{"formula": "Ca2AgSi", "sg": "Fm-3m, #225", "xc": "DFT (r2SCAN)", "formation energy from the elements [eV/atom]": -0.38}
{"formula": "HfWSi2C4", "sg": "P3m1, #156", "xc": "BLYP", "formation energy from the elements [eV/atom]": -0.05}
{"formula": "Ta3Nb2Mo", "sg": "Cmmm, #65", "xc": "MACE-MPA-0 (machine-learned potential)", "formation energy from the elements [eV/atom]": -0.07}
{"formula": "ScAu2AgGa2", "sg": "P-3m1, #164", "xc": "AM05", "formation energy from the elements [eV/atom]": -0.48}
{"formula": "tetragonal BaTiO3", "lab value": "formation enthalpy = -394.8 kcal/mol", "xc": "DFT (r2SCAN)", "formation energy from the elements [eV/atom]": -3.41}
{"formula": "Ag3TeF", "sg": "R3, #146", "xc": "PBEsol+D3", "remark": "doubtful: it relaxed to a cell whose proportions differ from the given one's by over 8%", "formation energy from the elements [eV/atom]": -0.37}
{"formula": "MgB2O4", "sg": "C2/c, #15", "xc": "DFT (r2SCAN)", "formation energy from the elements [eV/atom]": -2.73}
{"formula": "InAlPSb", "sg": "P2221", "xc": "DFT (LDA)", "formation energy from the elements [eV/atom]": -0.22}
{"formula": "Li2NbPO6", "sg": "R-3, #148", "xc": "DFT-PBEsol", "formation energy from the elements [eV/atom]": -2.34}
{"formula": "Sc5Au", "sg": "C2/m, #12", "xc": "DFT-PBEsol", "formation energy from the elements [eV/atom]": -0.25}
{"formula": "LaGaSe2", "sg": "P21/m, #11", "xc": "DFT-PBEsol", "formation energy from the elements [eV/atom]": -1.39}
{"formula": "VW7", "sg": "P4/mmm, #123", "xc": "hybrid DFT (HSE06)", "remark": "doubtful: it includes the strain energy of another functional's geometry", "formation energy from the elements [eV/atom]": -0.06}
{"formula": "Mg2Bi3As", "sg": "C2, #5", "xc": "DFT-PBEsol", "formation energy from the elements [eV/atom]": -0.11}
{"formula": "Ga4Al2SbAs5", "sg": "C2, #5", "xc": "PET-MAD-S 1.6 (machine-learned potential)", "formation energy from the elements [eV/atom]": 0.02}
{"formula": "HgSe", "sg": "Pnma, #62", "lab value": "HgSe (sphalerite, F-43m): formation enthalpy = -58.6 kJ/mol, or -0.304 eV/atom", "xc": "rVV10", "formation energy from the elements [eV/atom]": -0.09}
{"formula": "Mg2Zn4S5Se", "sg": "Pmm2", "xc": "DFT-PBEsol", "formation energy from the elements [eV/atom]": -0.82}
{"formula": "Rb2TeO4", "sg": "I4/mmm", "xc": "hybrid DFT (HSE06)", "formation energy from the elements [eV/atom]": -1.31}
{"formula": "LiPdAu6", "sg": "I4/mmm, #139", "xc": "WC", "remark": "doubtful: it includes the strain energy of another functional's geometry", "formation energy from the elements [eV/atom]": -0.17}
{"formula": "Rb2BaCd2O4", "sg": "C2/m, #12", "xc": "DFT-PBEsol", "formation energy from the elements [eV/atom]": -1.47}
{"formula": "LaYOs4", "sg": "F-43m, #216", "xc": "hybrid DFT (HSE06)", "remark": "doubtful: it includes the strain energy of another functional's geometry", "formation energy from the elements [eV/atom]": -0.06}
{"formula": "Ge2STe3", "sg": "Cm, #8", "xc": "DFT (LDA)", "remark": "doubtful: it includes the strain energy of another functional's geometry", "formation energy from the elements [eV/atom]": 0.04}
{"formula": "GaAlTe2", "sg": "Pnma, #62", "xc": "DFT-PBEsol", "formation energy from the elements [eV/atom]": -0.27}
{"formula": "HfGeO4", "sg": "Pmn21, #31", "xc": "DFT (r2SCAN)", "formation energy from the elements [eV/atom]": -2.55}
{"formula": "Hf2V3Ni", "sg": "R-3m, #166", "xc": "optB88-vdW", "formation energy from the elements [eV/atom]": -0.18}
{"formula": "CdSb2", "sg": "Pna21, #33", "xc": "GAM", "formation energy from the elements [eV/atom]": -0.01}
{"formula": "K3Br2ClF6", "sg": "C2/m, #12", "xc": "DFT (LDA)", "formation energy from the elements [eV/atom]": -1.97}
{"formula": "Ga2Al2AsP3", "sg": "P3m1, #156", "xc": "hybrid DFT (HSE06)", "remark": "doubtful: it includes the strain energy of another functional's geometry", "formation energy from the elements [eV/atom]": -0.59}
{"formula": "Ag2CdSnSe4", "sg": "I-42m", "lab value": "Ag2CdSnSe4 (orthorhombic, Cmc21): formation enthalpy = -300.8 kJ/mol (298 K, EMF)", "xc": "hybrid DFT (HSE06)", "remark": "doubtful: it includes the strain energy of another functional's geometry", "formation energy from the elements [eV/atom]": -0.45}
{"formula": "K2SO3", "sg": "P-3m1", "lab value": "formation enthalpy = -273.2 kcal/mol", "xc": "DFT (LDA)", "remark": "doubtful: it includes the strain energy of another functional's geometry", "formation energy from the elements [eV/atom]": -2.04}
{"formula": "CaIr2O6", "sg": "P-31m", "xc": "DFT (r2SCAN)", "formation energy from the elements [eV/atom]": -1.38}
{"formula": "LuRuZn2", "sg": "I4/mmm, #139", "xc": "optB88-vdW", "formation energy from the elements [eV/atom]": -0.35}
{"formula": "Zn2GeSiAs4", "sg": "I-4, #82", "xc": "mBEEF", "formation energy from the elements [eV/atom]": -0.24}